Calculated properties

r2SCAN+rVV10 predicts that the P4<sub>1</sub>32 Mo<sub>3</sub>Al<sub>2</sub>C (100)/Fm-3m SnTe (100) interface (remark: this method failed a lab check: work of separation) has a W<sub>sep</sub> of 1.82 J m-2.
r2SCAN+rVV10 predicts that the R-3m B (01-12)/F-43m BeSe (110) interface has a W<sub>sep</sub> of 1.63 J m-2, a shortest interatomic distance across the interface of 1.81 angstrom and a potential step due to the interface dipole of 0.48 eV.